{"formula": "CuAu-ordered Ga2PAs", "case": "on the lattice of Al2PAs", "xc": "DFT (LDA)", "single-crystal elastic constant C33 [GPa]": 125.7, "single-crystal elastic constant C44 [GPa]": 63.09, "ν (Hill average)": 0.234, "longitudinal wave velocity of the polycrystalline aggregate [km/s]": 5.486, "speed of sound (shear waves, polycrystal) [km/s]": 3.235, "Debye characteristic temperature from elastic data [K]": 386.0}